First-principles data

We ran r2SCAN+rVV10//rev-vdW-DF2 on the surface reaction CH3CH2OH_ads → CH2CH2OH_ads + H_ads on Ru(0001) with 2.9 × 10¹⁴ cm⁻² of preadsorbed PF3 (supercell area of 1.02 nm²) (remark: the same calculation in rev-vdW-DF2 missed its lab check on clean surfaces' barriers; any barrier to entering the layer is left out) and found that its ETS relative to the gas-phase reactant is -0.62 eV.